(11-20)-oriented ordered Ge0.75Si0.25 surface (P3m1, trigonal), slab thickness 9.9 Å, H-passivated; HSE06 hybrid DFT; electron affinity (EA) 3.1 eV
(10-10)-oriented wurtzite CuCl surface (P6_3mc, hexagonal), t_film = 6.6 Å; DFT (PBEsol); electron affinity (EA) 4.1 eV
(110)-oriented zincblende AlP surface, t_film = 11.7 Å; HSE06@PBE; electron affinity (EA) 4.2 eV
ordered GaTe0.5Se0.5 (P-3m1, trigonal), isolated sheet, 1 monolayer; PBE0@PBE (remark: doubtful); electron affinity (EA) 3.2 eV
(100)-oriented ordered AlP0.4As0.6 surface (Imm2, orthorhombic), t_film = 7.9 Å; PW91; electron affinity (EA) 4.3 eV
(001)-oriented Bi1 O4 P1 surface (Cmcm, orthorhombic), t_film = 10.8 Å; DFT (PBEsol); electron affinity (EA) 3.4 eV
(100)-oriented Ge1 Si3 Sn2 surface (Imm2, orthorhombic), slab thickness 6.2 Å, H-passivated; DFT-LDA; electron affinity (EA) 3.8 eV
(11-20)-oriented ordered Ga0.5Al0.5As0.5Sb0.5 surface (R3m, rhombohedral), t_film = 8.3 Å; DFT (PBE); electron affinity (EA) 4.1 eV
(11-20)-oriented Al1 Ca1 F6 Li1 surface (P312, trigonal), t_film = 7.5 Å; PBE+D3; electron affinity (EA) 2.3 eV
CdHgTe2 (R3m), (11-20) surface, 4.6 Å film; DFT (PBEsol); electron affinity (EA) 3.6 eV
InGaNAs (P3m1), (11-20) surface, 3.8 Å film; DFT-LDA; electron affinity (EA) 3.8 eV
(11-20)-oriented B2 N1 P1 surface (R3m, rhombohedral), t_film = 8.7 Å; optB88-vdW; electron affinity (EA) 4.6 eV
α-Sn (Fd-3m), (001) surface, 6.5 Å film, hydrogen-capped; DFT (PBEsol); electron affinity (EA) 3.9 eV
(100)-oriented rutile GeO2 surface, t_film = 8.8 Å; DFT (PBEsol); electron affinity (EA) 6.3 eV
rutile MnF2 (P42/mnm), (001) surface, 5.0 Å film; DFT (PBEsol) (remark: not the ground state); electron affinity (EA) 2.9 eV
(010)-oriented Ba3 P4 surface (Fdd2, orthorhombic), t_film = 13.8 Å; PBE+D4; electron affinity (EA) 2.2 eV